Calculations on the second transition state in the aqueous cleavage of the Hf-N bond of Hf(OH)3-NH2 (a cluster model of the oxidised surface of a nitride of Hf) by F⁻ (3 further explicit waters, etchant at 1 mol/L, a path on which the metal first binds the new group; at this point: Hf-N breaks) with ωB97M-V/SMD//B3LYP-D4 yield a Hf-N Wiberg bond order (bond to the leaving group) of 0.08, an intrinsic atomic orbital charge on the central Hf of 1.75 e and an intrinsic atomic orbital charge on the leaving N of -0.84 e.